First-principles data

r2SCAN meta-GGA gives ordered Si0.5Sn0.5 [P6_3mc, No. 186] an energy per atom referenced to the P3m1 structure of 14.06 meV per atom.